| Formula | System | Functional | Remark | Result |
|---|---|---|---|---|
| Si(111), with one F on each top Si atom, after adsorbing 1.7 F per nm² | 1.15 nm² cell | r2SCAN+rVV10 | a rebuilt layer, which a real surface needn't reach; this method missed its lab check on level shifts | valence band maximum of the slab's upper half relative to vacuum -6.74 eV; LUMO level of the upper half of the slab relative to vacuum -5.49 eV |
| a-Hf$_{2}$Si$_{2}$O$_{5}$N$_{2}$ | reaction Si-O + HBr → Si-Br + H-O of one molecule with one Si-O bond, one site picked for a low-lying TS, d(Si–O) = 1.61 Å, ∠Si–O–Si = 176°, attacked Si bound to 3 O + 1 N, leaving O to 2 Si | r2SCAN+rVV10 | barely checked against measurements; a learned potential made the glass; probably about 0.2 eV too low, to judge by coupled cluster on molecules; the search is unsure in glasses with a metal; the attacked bond doesn't fully break | energy of the transition state with respect to the separated reactants (free molecule and glass) 1.15 eV |